Calculated properties

Bi₂Cd₂O₇ (space group C2/m) | DFT-PBE (remark: without LO-TO splitting) | top optical phonon: 680 cm-1
TiSiC₂ (space group P6₃mc) | PET-OMat-S+D3(BJ) (machine-learned potential) (remark: without LO-TO splitting) | top optical phonon: 801 cm-1
AlAsO4 (space group I-4), on the lattice of AlPO4 | DFT-PBE (remark: without LO-TO splitting) | top optical phonon: 923 cm-1
ZnSiN₂ (space group P-6m2) | DFT (LDA) (remark: without LO-TO splitting) | top optical phonon: 718 cm-1